Within HSE06 hybrid DFT, the (10-10) surface plane of hexagonal CaZnGe (P-62m) (slab thickness = 6.0 Å) is found to have a density of states within about 0.2 eV of the Fermi energy of 0.539 states/eV per atom. The (100) surface plane of tetragonal LaRuIrB2 (I-4m2) (slab thickness = 7.8 Å) was studied in r2SCAN meta-GGA, where its computed bandgap equals 0.0 eV. The Mn(V) defect in orthorhombic CaV2O5 (Pmmn) (substitution level 1/8) was studied in GW (G₀W₀@r²SCAN), where its computed occupied-unoccupied gap equals 1.434 eV. Within HSE06 hybrid DFT, the Zr(Hf) defect (13-fold site) in tetragonal Hf3Cu (P4/mmm) (substitution level 1/24) is found to have a density of states within about 0.4 eV of the Fermi energy of 0.676 states/eV per atom.